Compound  Space group  System  Method  Remark  Result
single Mn atom on freestanding monolayer h-BN with one N vacancy  -  -  rev-vdW-DF2 on r²SCAN+rVV10 geometries  the same calculation in r2SCAN+rVV10 missed its lab check  binding energy (at its deepest site, against the free atom, positive if bound) 2.99 eV; energy relative to an adatom on the pristine sheet (at its deepest site) -2.83 eV
a-SiO2 (4.1 OH/nm²)  -  reaction Mo(CO)6 → Mo(CO)5* + CO at a full inhibitor layer of bis(dimethylamino)dimethylsilane (bound by SiMe2(NMe2)2 + H* → SiC4H12N* + C2H7N; 2.1 per nm²), 1.45 nm² surface unit cell  r²SCAN+rVV10  one patch of a glass that a learned potential made; the slab has a lower form  reacting Mo-O distance at the transition state 2.98 Å; reacting Mo-C distance at the transition state 3.04 Å
complex formation in water (C5H7O2⁻ + [Sc(H2O)7]³⁺ ⇌ [Sc(C5H7O2)(H2O)5]²⁺ + 2 H2O)  -  ligand, in any protonation state: acetylacetonate  PBE0-D3(BJ)/SMD//B3LYP-D4 with no outer waters  the same calculation in ωB97M-V/SMD missed its lab check; the method's mean absolute error on like measurements is 8.8 log units  log10 of the binding constant at 25 °C 21.7
beta-Si3N4  P6_3/m  Au_i, charge -2, spin 1/2, about Cs symmetry, nucleus: N with 3 Si at 1.69 to 1.82 Å, 1.82 Å from the atom with the most spin, mean of 2 alike  DFT-HSE06  this charge is never the stable one  principal ¹⁴N hyperfine value (smallest in size) 23.9 MHz; principal ¹⁴N hyperfine value (middle in size) 24.4 MHz; principal ¹⁴N hyperfine value (largest in size) 29.5 MHz; core-polarization part of the isotropic ¹⁴N hyperfine coupling -0.93 MHz
gas-phase reaction SiHMe(OEt)2 → SiHMe(OH)(OEt) + C2H4  -  -  transition-state theory on r²SCAN-D4//PBE0-D3(BJ)  not checked against measurements  log10 of the high-pressure rate constant in s⁻¹ (200 °C) -13.7; log10 of the high-pressure rate constant in s⁻¹ (300 °C) -9.0; log10 of the high-pressure rate constant in s⁻¹ (400 °C) -5.6
the reaction Sc(CH3NCH2)* → Sc* + CH3NCH2* on Al/Sc-terminated Al3Sc(111)  -  -  RPBE//rev-vdW-DF2  the saddle is mainly another motion than the bond's breaking  activation barrier from the adsorbed reactant 1.08 eV
cleavage of the Pt(CO)2(PH3)–CO bond in gas-phase Pt(CO)3(PH3)  -  -  r²SCAN-D4//ωB97X-D3(BJ)  not checked against measurements  bond dissociation energy at 0 K 0.93 eV
isolated neutral Re–Pt atom pair  -  positive sign corresponds to δ+ on Pt, lowest electronic state obtained  scalar-relativistic r²SCAN  -  dipole moment (0.45 Å apart) -1.28 D; dipole moment (0.5 Å apart) -1.34 D; dipole moment (0.6 Å apart) -2.33 D; dipole moment (0.7 Å apart) 0.50 D; dipole moment (0.8 Å apart) -1.90 D; dipole moment (0.9 Å apart) -1.48 D
otherwise H-covered Si(001)-2×1  -  band of the Si-H stretch of SiH2 bonded to two Si (the higher in wavenumber of 2 such; one mode per cell) at the reacting site before the step Cl* + H* → HCl(g) (with one atom from each of two neighbouring top atoms that aren't dimerised (SiH-Cl and SiH-H); each site atom also has an outer H), 2.4 nm² cell  r²SCAN+rVV10  -  mean length of the stretching bonds 1.482 Å; Cartesian force constant between the bond's two atoms (along the bond) 16.8 eV/Å²
aqueous [Mg(H2PO4)(H2O)5]⁺  -  octahedral, singlet, ligand bound by 1 phosphoryl O, protonated at phosphoryl O ×2; ligand, in any protonation state: phosphate  ωB97M-V/SMD//B3LYP-D4 with 12 explicit outer waters  -  total intrinsic atomic orbital charge on the outer waters 0.39 e
Zr5Ni4Al  P4/m  after r2SCAN structural relaxation  PBEsol + Boltzmann transport with a constant mean free path  the same calculation in r2SCAN missed its lab check  ordinary weak-field Hall coefficient at 295 K (negative if electron-like) (field along a) 4.45 ×10⁻¹⁰ m³/C; ordinary weak-field Hall coefficient at 295 K (negative if electron-like) (field along c) 1.92 ×10⁻¹⁰ m³/C; ordinary weak-field Hall coefficient at 295 K (negative if electron-like) (averaged over directions) 3.60 ×10⁻¹⁰ m³/C
3C-SiC  F-43m  Cd on Si's site, charge -2, no free-carrier scattering, 1e20 defects/cm³  r²SCAN + T-matrix and Boltzmann transport  this method missed its lab check on dopants that give free carriers; the defect's scattering is probably a little low; may not be converged in the phonon mesh  reduction of the lattice thermal conductivity at 300 K 59 %; added thermal resistivity at 300 K 2.9 m K/kW
wurtzite-structure AlN containing 12.5 at.% zinc and 4.17 at.% tungsten relative to total cations  -  zero stress, single Al40Zn6W2N48 SQS, monodomain state  DFT (LDA)  not checked against measurements  piezoelectric constant e33 1.76 C/m²; piezoelectric constant e31 -0.64 C/m²; piezoelectric constant e15 -0.33 C/m²; piezoelectric constant e31,f of a clamped film -1.29 C/m²
hcp Zn  P6_3/mmc  no grain boundaries, completely diffuse surface scattering, orientation average  r²SCAN + a Boltzmann size-effect model  -  thin-film resistivity at 295 K (5 nm thick) 16.2 μΩ cm; thin-film resistivity at 295 K (10 nm thick) 11.8 μΩ cm; thin-film resistivity at 295 K (20 nm thick) 9.45 μΩ cm; thin-film resistivity at 295 K (50 nm thick) 7.98 μΩ cm
wurtzite-structure GaN containing 8.33 at.% calcium and 4.17 at.% tantalum relative to total cations  -  zero stress, single Ga42Ca4Ta2N48 SQS, homogeneous polarization switching via the nonpolar h-BN-like phase  DFT (LDA)  not checked against measurements  switching barrier 362.8 meV per formula unit; energy of the reversed state relative to the start, with the dopants left in place 3.8 meV per formula unit; spontaneous polarization (half the charge switched along c) 129.1 μC/cm²
an isolated pair of neutral Se and Tl atoms  -  lowest electronic state found, relative to the separate atoms  scalar-relativistic CCSD(T)  not checked against measurements; lacks spin-orbit coupling, which matters here  interaction energy (1.1 Å apart) 147.5 eV; interaction energy (1.2 Å apart) 93.98 eV; interaction energy (1.3 Å apart) 60.37 eV; interaction energy (1.4 Å apart) 38.74 eV; interaction energy (1.5 Å apart) 24.54 eV; interaction energy (1.6 Å apart) 15.09 eV